DFT results

r²SCAN gives monoclinic CdHgPb2Se8Sn4 in P2/m a mean nearest-neighbour (NN) distance of cadmium for a coordination number of 6 of 2.896 Å and a mean nearest-neighbour (NN) distance of mercury for a coordination number of 6 of 3.046 Å.
PBEsol gives monoclinic CdN3TaZn in C2/m a mean nearest-neighbour (NN) distance of cadmium for a coordination number of 6 of 2.413 Å and a mean nearest-neighbour (NN) distance of zinc for a coordination number of 6 of 2.291 Å.